With HSE06-D3(BJ), we obtain for the band of the O-H stretch of hydrogen-bonded OH bonded to Hf and Si (one mode per cell) at the reacting site before the step O-HfBr3* + H2S → O-HfBr2(SH)* + HBr (earlier: HfBr4 binds at O-H and loses Br as HBr) on low-cristobalite SiO2(101) (single-silanol coverage: 4.9 nm⁻²) (1.6 nm² cell) (remark: such values missed their lab check in r2SCAN+rVV10) a harmonic normal-mode frequency of 3635 cm^-1.